V_O near the a-SiO₂/a-InGaZnO₄ interface (site with 1 In, 1 Si and 1 Zn neighbors in amorphous SiO₂, 0.3 Å away from interface 1) was studied in DFT-r2SCAN (remark: one site in one model; a nearby site is lower; a lower state of another sort isn't counted; not converged with the cell's size; the same calculation in HSE06 missed its lab check), where its U_eff = E(q+1) + E(q−1) − 2E(q) at q = +1 equals -0.42 eV.

near-interface N vacancy in Al₂O₃/GaN(0001) (6.1 Å into GaN from interface 2, N-polarity (0001̄) face of GaN touching Al₂O₃, 4 bonds to Ga) was studied in DFT-r2SCAN (remark: one site in one model; not converged with the cell's size; the same calculation in HSE06 missed its lab check), where its U_eff = E(q+1) + E(q−1) − 2E(q) at q = +2 equals -0.24 eV.

Within HISS, N on O's site in amorphous Ga-Zn oxide (Ga:Zn = 5:1) (at an O site originally bonded to Ga at 1.80 Å, Ga at 1.83 Å, Zn at 2.03 Å) (remark: a learned potential made the glass; not checked against measurements, and a related check on crystals missed; a single hole may be bound too weakly; one site in one model) is found to have an effective two-electron correlation energy (U_eff) of 0.26 eV.

Within TASK, interstitial hydrogen near the interface between amorphous ZrO₂ and the underlying amorphous Al₂O₃ (on the a-Al₂O₃ side, 1.7 Å from interface 1, bonds: 1 O at charge +1, 1 Al at charge -1) (remark: one site in one model; the H stays a proton, with its electrons on the stack's own atoms; the same calculation in HSE06 missed its lab check) is found to have a U_eff = E(q+1) + E(q−1) − 2E(q) at q = 0 of -1.64 eV.